(100) surface of β (C2/m) Ga2O3, with water at a chemical potential of -1.5 eV from a free molecule's energy at 0 K, lowest termination found; r2SCAN+rVV10 (remark: not checked against measurements); excess surface energy: 0.89 J/m²; water uptake per unit area: 0 H2O per nm²